Computed values

vdW-DF-cx gives a (11$\bar{2}$0)-oriented Sc$_{4}$Ir$_{2}$Si surface (space group R$\bar{3}$m, rhombohedral) (11.3 Å film) (remark: doubtful: it includes the strain energy of another functional's geometry) a surface energy of 1.74 J m-2.
AM05 predicts that a (010)-oriented BaScCuSe$_{3}$ surface (space group P2$_{1}$/m, monoclinic) (4.0 Å film) (remark: doubtful: it includes the strain energy of another functional's geometry) has a surface energy of 0.46 J m-2.
DFT-HSE06 predicts that a (001)-oriented TiNbSi$_{4}$ surface (space group C2/m, monoclinic) (14.3 Å film) (remark: doubtful: it includes the strain energy of another functional's geometry) has a surface energy of 1.68 J m-2.
DFT-HSE06 gives a (10$\bar{1}$0)-oriented hexagonal palladium monotelluride surface (10.8 Å film) (remark: doubtful: it includes the strain energy of another functional's geometry) a surface energy of 0.40 J m-2.
mBEEF gives the (010) surface of InGaAl3Sb5 (space group Imm2) (6.6 Å film) (remark: doubtful: it includes the strain energy of another functional's geometry) a surface energy of 0.62 J m-2.
DFT-PBEsol predicts that a (100)-oriented VRh$_{2}$ surface (space group Pnma, orthorhombic) (10.3 Å film) has a surface energy of 2.84 J m-2.
DFT-r2SCAN gives a (10$\bar{1}$0)-oriented ScZr$_{2}$N$_{3}$ surface (space group P$\bar{3}$m1, trigonal) (5.5 Å film) a surface energy of 3.09 J m-2.
HSEsol gives the (100) surface of HfGe2BiO8 (space group I-4m2) (10.2 Å film) (remark: doubtful: it includes the strain energy of another functional's geometry) a surface energy of 0.81 J m-2.
DFT-PBEsol gives a (10$\bar{1}$1)-oriented ScInO surface (space group R$\bar{3}$m, rhombohedral) (5.9 Å film) a surface energy of 0.82 J m-2.
DFT-PBEsol gives a (100)-oriented Ta$_{3}$NbN$_{4}$ surface (space group Imm2, orthorhombic) (5.9 Å film) a surface energy of 3.33 J m-2.
DFT-r2SCAN predicts that a (11$\bar{2}$0)-oriented MgCdHg$_{2}$Te$_{4}$ surface (space group R3m, rhombohedral) (6.9 Å film) has a surface energy of 0.25 J m-2.
r2SCAN+SOC predicts that a (001)-oriented Zr$_{5}$S$_{2}$ surface (space group C2/c, monoclinic) (9.6 Å film) (remark: doubtful: it includes the strain energy of another functional's geometry) has a surface energy of 1.69 J m-2.
DFT-HSE06 gives the (100) surface of TaNi5 (space group C2/m) (15.2 Å film) (remark: doubtful: it includes the strain energy of another functional's geometry) a surface energy of 2.35 J m-2.
MACE-MPA-0 (machine-learned potential) predicts that a (001)-oriented NiSbTe surface (space group P2$_{1}$3, cubic) (9.4 Å film) has a surface energy of 0.38 J m-2.
DFT-r2SCAN predicts that a (0001)-oriented Fe$_{9}$PtPd$_{2}$ surface (space group P$\bar{3}$m1, trigonal) (12.7 Å film) (remark: doubtful: it includes the strain energy of another functional's geometry) has a surface energy of 2.01 J m-2.
PET-OMat-S (machine-learned potential) predicts that a (11$\bar{2}$0)-oriented α-Zr$_{2}$N$_{2}$S surface (5.4 Å film) has a surface energy of 1.52 J m-2.
DFT-r2SCAN predicts that a (010)-oriented InGa$_{3}$P$_{2}$As$_{2}$ surface (space group Cm, monoclinic) (10.0 Å film) has a surface energy of 0.75 J m-2.
DFT-r2SCAN gives the (111) surface of Ti6CSb2 (space group Fm-3m) (4.8 Å film) a surface energy of 1.45 J m-2.
PET-MAD-S 1.6 (machine-learned potential) gives a (110)-oriented MgRh$_{3}$In$_{2}$ surface (space group P4/mmm, tetragonal) (9.0 Å film) a surface energy of 1.51 J m-2.
DFT-PBEsol predicts that a (100)-oriented In$_{2}$Te surface (space group Cmcm, orthorhombic) (6.5 Å film) has a surface energy of 0.31 J m-2.
DFT-HSE06 predicts that a (100)-oriented SrAu$_{2}$P surface (space group I$\bar{4}$m2, tetragonal) (4.3 Å film) (remark: doubtful: it includes the strain energy of another functional's geometry) has a surface energy of 0.75 J m-2.
vdW-DF2 gives a (11$\bar{2}$0)-oriented SrGa$_{5}$ surface (space group P6/mmm, hexagonal) (11.4 Å film) (remark: doubtful: it includes the strain energy of another functional's geometry) a surface energy of 0.45 J m-2.
r2SCAN+D4 predicts that a (100)-oriented Hg$_{3}$STe$_{2}$ surface (space group Imm2, orthorhombic) (8.9 Å film) has a surface energy of 0.22 J m-2.
DFT-r2SCAN predicts that a (110)-oriented PtPdCu$_{2}$ surface (space group Fm$\bar{3}$m, cubic) (10.5 Å film) has a surface energy of 1.70 J m-2.
r2SCAN+rVV10 predicts that a (100)-oriented CaNi$_{2}$P$_{4}$ surface (space group Fddd, orthorhombic) (6.4 Å film) (remark: doubtful: it includes the strain energy of another functional's geometry) has a surface energy of 1.06 J m-2.
DFT-PBEsol predicts that the (001) surface of orthorhombic LaYO3 (space group Pnma) (8.8 Å film) has a surface energy of 1.15 J m-2.
HSEsol gives the (100) surface of Ti2RuCoSi2 (space group Pmn21) (5.7 Å film) (remark: doubtful: it includes the strain energy of another functional's geometry) a surface energy of 2.75 J m-2.
mBEEF gives the (100) surface of GaAl4N2P3 (space group I-4m2) (3.6 Å film) (remark: doubtful: it includes the strain energy of another functional's geometry) a surface energy of 0.66 J m-2.
MACE-MPA-0 (machine-learned potential) predicts that a (110)-oriented YPdNiIn surface (space group F$\bar{4}$3m, cubic) (7.0 Å film) has a surface energy of 0.91 J m-2.
PET-OMat-S (machine-learned potential) predicts that a (100)-oriented MgPt$_{2}$In surface (space group I4/mmm, tetragonal) (10.4 Å film) has a surface energy of 1.02 J m-2.
DFT-r2SCAN predicts that the (100) surface of SrCaSb (space group I4/mmm) (7.2 Å film) has a surface energy of 0.73 J m-2.
WC predicts that a (101)-oriented NaTlO$_{2}$ surface (space group I4$_{1}$/amd, tetragonal) (8.5 Å film) (remark: doubtful: it includes the strain energy of another functional's geometry) has a surface energy of 0.62 J m-2.